{"formula": "hexagonal Li2RuN", "sg": "P6/mmm, #191", "xc": "DFT (PBE)", "net magnetic moment μ [Bohr magnetons per atom]": 0.00}
{"formula": "cubic Ti2NbRe", "sg": "F-43m, #216", "xc": "DFT (r2SCAN)", "net magnetic moment μ [Bohr magnetons per atom]": 0.62}
{"formula": "cubic KICl2", "sg": "Pa-3, #205", "xc": "r2SCAN+rVV10", "net magnetic moment μ [Bohr magnetons per atom]": 0.00}
{"formula": "cubic Ho3ScAs4", "sg": "Pm-3m, #221", "xc": "DFT (r2SCAN)", "remark": "4f moments left out", "net magnetic moment μ [Bohr magnetons per atom]": 0.00}
{"formula": "WMo2Se4S2", "sg": "P-6m2", "xc": "r2SCAN+D4", "net magnetic moment μ [Bohr magnetons per atom]": 0.00}
{"formula": "monoclinic MoReO2Br4", "sg": "Cm, #8", "xc": "optB86b-vdW", "net magnetic moment μ [Bohr magnetons per atom]": 0.00}
{"formula": "TlRu3Te3", "sg": "P63/m", "xc": "r2SCAN+rVV10", "net magnetic moment μ [Bohr magnetons per atom]": 0.00}
{"formula": "tetragonal BaNi2P2", "sg": "I4/mmm, #139", "xc": "DFT (PBEsol)", "net magnetic moment μ [Bohr magnetons per atom]": 0.00}